Formula, Space group, Case, Method, Remark, Result
HfZrO4, Pc, "interstitial N, polar orthorhombic phase, Hf and Zr in alternate (001) planes, charge +1, atom: O with 1 N at 1.41 Å, 2 Zr at 2.13 to 2.26 Å and 1 Hf at 2.62 Å, 1.4 Å from the defect", r²SCAN, -, ground-state Bader charge of O -0.88 e; Bader charge difference Δq of O (defective minus pristine crystal) 0.44 e
baddeleyite-type hafnium dioxide, -, "pair made of N on the O site and Al on the Hf site, O site (3 × Hf, 2.04–2.14 Å), q = +2", r²SCAN, -, "mean Bader charge on 2 O atoms at 1.9 Å from the defect centre -0.90 e; mean Bader charge on 2 O atoms at 2.4 Å from the defect centre -1.44 e; net Bader charge of one hafnium atom located 2.7 Å from the centre of the defect 2.60 e; mean Bader charge on 2 O atoms at 2.8 Å from the defect centre -1.44 e; mean Bader charge on 2 O atoms at 3.1 Å from the defect centre -1.31 e; q_Bader(O) at 3.4 Å from the defect centre (mean of 2 atoms, lower-valued of 2 distinct sets there) -1.35 e"
bare amorphous Al2O3, -, "surface O atom (bonded to 2 Al, and to Al of the adsorbate; level with the adsorbate-free surface's top heavy atom) beside intact adsorbed AlMe2Cl, coverage 0.90 per nm²", r2SCAN on r2SCAN+rVV10 geometries, "one small patch, and a learned potential made the glass; at best metastable, as a reacted form is lower", "Bader charge on O in the ground state -1.67 e; Bader charge on O in the core-hole state, including the charge of the hole -0.95 e"
"hydroxylated monoclinic ZrO2(-111), with 4.5 bridging OH per nm²", -, "surface O atom (bonded to 3 Zr, and to Si of the adsorbate; 0.8 Å below the adsorbate-free surface's top heavy atom) beside reacted SiHCl3 (split into Cl2HSi (on O and Zr) and Cl (on Zr)), coverage 0.75 per nm²", r2SCAN on r2SCAN+rVV10 geometries, other products may be lower, "Bader charge on O in the ground state -1.50 e; Bader charge on O in the core-hole state, including the charge of the hole -0.91 e"
wurtzite ZnO, P63mc, "Br on O's site, charge +1, atom: O with 4 Zn at 1.93 to 1.98 Å, 3.3 Å from the defect", r²SCAN, -, ground-state Bader charge of O -1.27 e; Bader charge difference Δq of O (defective minus pristine crystal) 0.00 e
alpha-quartz silicon dioxide, -, "pair made of Sn on the Si site and Mg on the Si site, charge state -2", r²SCAN, -, "net Bader charge of one oxygen atom located 1.1 Å from the centre of the defect -1.24 e; net Bader charge of one oxygen atom located 2.2 Å from the centre of the defect -1.59 e; net Bader charge of one oxygen atom located 2.6 Å from the centre of the defect -1.46 e; net Bader charge of one oxygen atom located 2.7 Å from the centre of the defect -1.58 e; Bader charge of one O atom 3.0 Å from the defect center (lower value of the 2 types at that distance) -1.58 e; net Bader charge of one oxygen atom located 3.0 Å from the center of the defect, for the higher-valued of 2 kinds of site there -1.46 e"
monoclinic indium gallium zinc oxide (InGaZnO4), "P2/m, no. 10", "pair made of an interstitial H atom and an interstitial F atom, Ga/Zn row ordering, q = 0", r²SCAN, -, net Bader charge of one oxygen atom located 1.4 Å from the centre of the defect -1.29 e; net Bader charge of one zinc atom located 1.9 Å from the centre of the defect 1.34 e; net Bader charge of one gallium atom located 1.9 Å from the centre of the defect 1.99 e; net Bader charge of one oxygen atom located 2.2 Å from the centre of the defect -1.28 e; net Bader charge of one oxygen atom located 2.5 Å from the centre of the defect -1.30 e; net Bader charge of one oxygen atom located 2.9 Å from the centre of the defect -1.30 e
clean (110) surface of RuAl, -, "O atom (bonded to C and Si, and to Ru of the surface) of intact adsorbed Si(OEt)4, at a coverage of 1.00/nm²", r2SCAN on r2SCAN+rVV10 geometries, "at best metastable, as a reacted form is lower", "Bader charge on O in the ground state -1.33 e; Bader charge on O in the core-hole state, including the charge of the hole -0.81 e; adsorbate's uptake of Bader electrons in response to core ionisation (overstates the charge transfer) 0.58"
bare Si(100) in the p(2×2) buckled-dimer reconstruction, -, "O atom (bonded to C and Ti; one of 2 alike) of intact adsorbed Ti(OMe)4, at a coverage of 0.85/nm²", r2SCAN on r2SCAN+rVV10 geometries, -, Bader charge on O in the ground state -1.11 e; full span of initial-state O 1s XPS shifts within the set of like atoms (highest − lowest) 0.06 eV
bare MgO(100), -, "surface O atom (bonded to 4 Mg, and to B of the adsorbate; 0.5 Å above the adsorbate-free surface's top heavy atom) beside intact adsorbed BCl3, coverage 0.71 per nm²", r2SCAN on r2SCAN+rVV10 geometries, a bond of the surface opens, "Bader charge on O in the ground state -1.68 e; Bader charge on O in the core-hole state, including the charge of the hole -0.97 e"
O(2×1)/Mo(110) with threefold-hollow adsorption at θ_O = 0.5, -, "O atom (bonded to C, and to 2 Mo of the surface) of intact adsorbed acetylacetone (enol), at a coverage of 0.89/nm²", r2SCAN on r2SCAN+rVV10 geometries, "at best metastable, as a reacted form is lower", "Bader charge on O in the ground state -1.23 e; Bader charge on O in the core-hole state, including the charge of the hole -0.78 e; adsorbate's uptake of Bader electrons in response to core ionisation (overstates the charge transfer) 0.71"